Computed values

crystal; space group; system; functional; result
B2 MnPd; Pm-3m; (110) biaxial strain, ε = -1.5%; PBEsol; "mass density 9.600 g/cm3; avg. NN distance rNN 2.602 Å; shortest Pd nearest-neighbour distance 2.602 Å; longest Pd–neighbour distance in the first coordination sphere 2.653 Å; perpendicular strain ε⊥ along the (110) normal 1.405 %"
Ca2AuAs; Fm-3m; +1.5% biaxial strain in the (110) plane; PBEsol; "mass density 6.275 g/cm3; avg. NN distance rNN 3.089 Å; shortest Au nearest-neighbour distance 3.093 Å; longest Au–neighbour distance in the first coordination sphere 3.140 Å; perpendicular strain ε⊥ along the (110) normal -1.044 %"
Zr2PbBaO6; I4mm; -; PBEsol; "mass density 7.101 g/cm3; avg. NN distance rNN 2.180 Å; a-axis length 5.883 Å; cell parameter along the c axis 8.418 Å; ⟨dNN⟩ (Zr site, 5-fold coordination) 2.075 Å"
YInAl2O6; R32; -; PBE; "mass density 5.683 g/cm3; avg. NN distance rNN 1.965 Å; a-axis length 5.271 Å; cell parameter along the c axis 12.89 Å; ⟨dNN⟩ (In site, 3-fold coordination) 2.126 Å"